Calculations on ThNiP2 (thorium nickel phosphide) [P4/nmm, No. 129] with r2SCAN yield a density of 8.26 g/cm³, a cohesive energy of the solid of 5.44 eV/atom and a total DOS at the Fermi energy of 0.787 per eV per atom. With r2SCAN, we obtain for PbMgO3 (lead magnesium oxide) [R3c, No. 161] a density of 7.70 g/cm³, a decomposition energy ΔE_d (compound minus competing phases) of -11 meV per atom and a cohesive energy of the solid of 4.40 eV/atom. With r2SCAN, we obtain for KTa(BO3)2 [R-3, No. 148] a density of 4.47 g/cm³, a decomposition energy ΔE_d (compound minus competing phases) of 6 meV per atom and a cohesive energy of the solid of 6.56 eV/atom. With r2SCAN+rVV10, we obtain for CsAgS (cesium silver sulfide) [Cmcm, No. 63] a density of 4.71 g/cm³, a decomposition energy ΔE_d (compound minus competing phases) of -18 meV per atom and a cohesive energy of the solid of 3.15 eV/atom. Calculations on delafossite AgAlO2 [R-3m] with r2SCAN yield a density of 6.29 g/cm³, a decomposition energy ΔE_d (compound minus competing phases) of -59 meV per atom and a cohesive energy of the solid of 5.22 eV/atom. With r2SCAN, we obtain for ScIr2B2 (scandium iridium boride) [Fddd, No. 70] a density of 10.86 g/cm³, a cohesive energy of the solid of 6.85 eV/atom and a total DOS at the Fermi energy of 0.507 per eV per atom. Calculations on LaBeSiSb [P4/nmm, No. 129] with r2SCAN+rVV10 yield a density of 5.66 g/cm³, a cohesive energy of the solid of 4.51 eV/atom and a total DOS at the Fermi energy of 0.263 per eV per atom. With r2SCAN, we obtain for CrAs2O7 [P2_1, No. 4] a density of 3.85 g/cm³, a decomposition energy ΔE_d (compound minus competing phases) of 29 meV per atom and a cohesive energy of the solid of 4.39 eV/atom. Calculations on LaAu3O3 (lanthanum gold oxide) [R-3c, No. 167] with r2SCAN yield a density of 10.18 g/cm³, a decomposition energy ΔE_d (compound minus competing phases) of 165 meV per atom and a cohesive energy of the solid of 4.57 eV/atom. Calculations on KMnI3 [Pnma] with r2SCAN+U+rVV10 yield a density of 4.44 g/cm³ and a decomposition energy ΔE_d (compound minus competing phases) of 31 meV per atom. With r2SCAN+rVV10, we obtain for LaAlN2 (lanthanum aluminum nitride) [I-42d, No. 122] a density of 5.77 g/cm³, a decomposition energy ΔE_d (compound minus competing phases) of 169 meV per atom and a cohesive energy of the solid of 5.88 eV/atom. With r2SCAN+rVV10, we obtain for SrRu2As2 (strontium ruthenium arsenide) [I4/mmm, No. 139] a density of 7.48 g/cm³, a decomposition energy ΔE_d (compound minus competing phases) of -105 meV per atom, a cohesive energy of the solid of 5.05 eV/atom and a total DOS at the Fermi energy of 0.31 per eV per atom. With HSE06, we obtain for BaAuP (barium gold phosphide) [P6_3/mmc, No. 194] a density of 7.89 g/cm³ and a decomposition energy ΔE_d (compound minus competing phases) of -82 meV per atom. With r2SCAN+rVV10, we obtain for Mn2ZrSn [Fm-3m] a density of 7.61 g/cm³, a decomposition energy ΔE_d (compound minus competing phases) of 90 meV per atom, a cohesive energy of the solid of 4.33 eV/atom and a total DOS at the Fermi energy of 0.56 per eV per atom. With r2SCAN, we obtain for the Na-In-Sn compound NaInSn2 [C222_1, No. 20] a density of 5.15 g/cm³, a decomposition energy ΔE_d (compound minus competing phases) of 7 meV per atom and a cohesive energy of the solid of 2.71 eV/atom. With r2SCAN+U, we obtain for Bi2Ni6O11 (bismuth nickel oxide) [P-1, No. 2] a density of 7.34 g/cm³ and a decomposition energy ΔE_d (compound minus competing phases) of 86 meV per atom.